* tetragonal CuPtCo (110) (No. 99), thickness t = 3.8 Å: HSE06 hybrid DFT (remark: doubtful) WF 4.94 eV
* tetragonal Ag2Ta3 (110) (No. 139), thickness t = 9.5 Å: r2SCAN-L WF 4.56 eV
* trigonal MoW4Nb (11-20) (No. 156), thickness t = 4.5 Å: r2SCAN meta-GGA WF 4.56 eV
* cubic CrMoV2 (110) (No. 225), thickness t = 8.4 Å: r2SCAN meta-GGA WF 4.72 eV
* HfTi2Al2, (100) film, about 7 Å thick (on the ordered crystal's own axes), with Mg for the outermost Al: HSE06 hybrid DFT (remark: doubtful) WF 3.77 eV
* Ag5MgSr, (100) slab, thickness t ≈ 7 Å: BLYP WF 3.44 eV
* monoclinic Zr3Se4 (001) (No. 12), thickness t = 11.8 Å: r2SCAN meta-GGA WF 4.70 eV
* tetragonal Co2CaP2 (100) (No. 139), thickness t = 3.8 Å: GGA-PBEsol WF 4.06 eV
* tetragonal In3Ti (100) (No. 139), thickness t = 4.2 Å: DFT-LDA WF 4.20 eV
* Sc2PTe2, chlorine on the tellurium site in a sheet, 12.5% Cl doping: GGA-PBEsol WF 5.35 eV
* NbFeGe (Pnma), (010) surface, 3.8 Å film: r2SCAN+rVV10 (remark: doubtful: the cells may be in different spin or electronic states, so their differences needn't come from the stated change) WF 4.51 eV
* Y6GaAs2, (10-10) film, about 14 Å thick (on the ordered crystal's own axes), with Lu for the outermost Y: SG4 WF 2.91 eV